Formula	Symmetry	Case	Functional	Lowest ω_opt(Γ) (< 0 if imaginary) [1/cm]
tetragonal PtO	-	-	AM05	134.6
trigonal InGaAs2	P3m1, No. 156	+1.5% biaxial strain in the (11-20) plane	GGA-PBEsol	45.92